First-principles data

Compound  Space group  Functional  Net magnetic moment [μB per atom]
monoclinic HfZr4N (hafnium zirconium nitride)  No. 15  r2SCAN  0.00